{"compound": "Li6S2Se", "space_group": "I4/mmm", "system": "(101) surface, 7.9 Å film", "method": "DFT (PBEsol)", "electron affinity χ [eV]": 1.7}
{"compound": "NbPt3", "space_group": "P21/m", "system": "Bi substituting for Nb (site 2 of 2), 1 in 8", "method": "r2SCAN meta-GGA", "a-axis lattice constant [Å]": 4.932, "b-axis lattice constant [Å]": 5.597, "unit cell dimension c [Å]": 9.383, "average bond length at the dopant site (12 nearest neighbors) [Å]": 2.902, "relative change in mean atomic volume [%]": 1.624}
{"compound": "Co2Pt2Cu3", "space_group": "C2/m", "method": "HSE06 hybrid DFT", "theoretical energy gap [eV]": 0.0}
{"compound": "Mg7CdSi4", "space_group": "P-43m", "method": "MS-PBEl", "power reflection coefficient at 589 nm [%]": 48.21, "n at 589 nm": 5.488, "extinction coefficient κ (λ = 589 nm)": 0.545, "n at 193 nm": 0.483, "extinction coefficient κ (λ = 193 nm)": 2.133}
{"compound": "CaMnNiP2", "space_group": "I-4m2", "method": "DFT (PBEsol)", "K0 [GPa]": 99}
{"compound": "FeNi5", "space_group": "Cmmm", "method": "DFT (PBEsol)", "magnetization M [μB per atom]": 1.0}
{"compound": "Sc3CuZn3Si2", "space_group": "P-62m", "method": "r2SCAN meta-GGA", "volume per atom [Å³/atom]": 16}
{"compound": "Co3In2O8", "space_group": "C2/m", "system": "neutral V_In, supercell of 26 atoms", "method": "DFT-LDA", "electronic density of states near the Fermi level (within about 0.4 eV) [states/eV per atom]": 0.646, "spin polarization near the Fermi level [%]": -38.03, "net μ_spin per cell [Bohr magnetons]": 4.657, "maximum atom-resolved spin moment [Bohr magnetons]": 0.625}